First-principles data

Within r2SCAN, a Nb-for-Mo substitution (6-fold site) in ordered W0.5Mo4.5Ge3 [C2] (1 in every 18 substituted) is found to have a DOS within ~0.4 eV of EF of 0.621 states/eV per atom.
A Ga-for-Pb substitution in PbO2 [Pnma] (1 in every 8 substituted) was studied in r2SCAN, where its DOS within ~0.4 eV of EF equals 0.711 states/eV per atom.
Al12Ru [Im-3] was studied in r²SCAN+rVV10+SOC, where its DOS within ~0.4 eV of EF equals 0.263 states/eV per atom.
Ru3V5 [Cmmm] was studied in r2SCAN, where its DOS within ~0.4 eV of EF equals 0.875 states/eV per atom.
Within PBEsol, Nb substituting for Ti in TiMoCoAl [F-43m] (12.5% Nb) is found to have a DOS within ~0.4 eV of EF of 1.172 states/eV per atom, a spin polarization near EF of 0.81 %, a net magnetic moment of the simulation cell (spin only) of 20.01 μ_B and a largest atomic spin magnetic moment of 1.344 μ_B.
Within PBEsol, As substituting for N in MgNi2AuN [P4/mmm] (25% As) is found to have a DOS within ~0.4 eV of EF of 0.547 states/eV per atom.
A neutral Sn vacancy in YRh2Sn [P63/mmc] (32-atom cell) was studied in HISS, where its DOS within ~0.4 eV of EF equals 0.459 states/eV per atom.
YLuNBi [P4/nmm] was studied in vdW-DF2, where its DOS within ~0.4 eV of EF equals 0.120 states/eV per atom.
ScHCl [R-3m] was studied in r2SCAN, where its DOS within ~0.4 eV of EF equals 0.247 states/eV per atom.
Within r2SCAN, neutral antisite Pd on the Mg sublattice in Pd3Sc3Mg2 [P6_3/mcm] (32-atom supercell) is found to have a DOS within ~0.4 eV of EF of 0.717 states/eV per atom.
GeCr2VSe6 [R3] was studied in r2SCAN, where its DOS within ~0.4 eV of EF equals 0.331 states/eV per atom, its spin polarization near EF equals 37.91 % and its largest atomic spin magnetic moment equals 3.049 μ_B.
V substituting for Ge in Hf5Ge3 [P63/mcm] (1 in 12) was studied in PBEsol, where its DOS within ~0.4 eV of EF equals 0.583 states/eV per atom.
Within vdW-DF3-opt1, ordered Zr0.5Ti0.5N [P-3m1] is found to have a DOS within ~0.4 eV of EF of 0.378 states/eV per atom.
Ti2CaO4 [Cmcm] was studied in r²SCAN+D3(BJ)-ATM+SOC, where its DOS within ~0.4 eV of EF equals 0.416 states/eV per atom.
A Ga-for-Ge substitution in ZnGeAs2 [P-4m2] (1 in every 8 substituted) was studied in r2SCAN (remark: doubtful), where its DOS within ~0.4 eV of EF equals 0.206 states/eV per atom.
A Sn-for-Al substitution in AlCuNiCo [F-43m] (1 in every 8 substituted) was studied in r2SCAN, where its DOS within ~0.4 eV of EF equals 0.753 states/eV per atom.
Sc4Mg3Se8 [C2/m] was studied in LDA, where its DOS within ~0.4 eV of EF equals 0.330 states/eV per atom.
Pd5Ge [C2/m] was studied in HSE06, where its DOS within ~0.4 eV of EF equals 0.386 states/eV per atom.
Within r2SCAN, a neutral Ga-on-Pd antisite (site 1 of 5) in Pd12GaSb3 [P4/mmm] (32-atom cell) is found to have a DOS within ~0.4 eV of EF of 0.533 states/eV per atom.
ThSi2-type YSi2 [I4_1/amd] was studied in HSEsol, where its DOS within ~0.4 eV of EF equals 0.328 states/eV per atom.
A Sc-for-Ta substitution in Al3RhTa2 [P6_3/mmc] (1 in every 12 substituted) was studied in vdW-DF3-opt1, where its DOS within ~0.4 eV of EF equals 0.631 states/eV per atom.
Within SOGGA11, a Cu-for-Pt substitution in AgPd6Pt [P4/mmm] (1 in every 4 substituted) is found to have a DOS within ~0.4 eV of EF of 1.395 states/eV per atom.
An Au-for-In substitution (site 2 of 2) in In3Te4 [R-3m] (1 in every 12 substituted) was studied in HISS (remark: doubtful), where its DOS within ~0.4 eV of EF equals 0.233 states/eV per atom.
A Mo-for-Co substitution in ZrCo2Si2 [I4/mmm] (1 in every 10 substituted) was studied in HSE06, where its DOS within ~0.4 eV of EF equals 0.361 states/eV per atom.